{"compound": "Cu2SbPS6", "space_group": "Cm", "method": "PBE0-1/3", "remark": "doubtful: it includes the strain energy of another functional's geometry", "E_mix (ref. CuPS3 and CuSbS3, both C2/m) [meV atom⁻¹]": 6.901}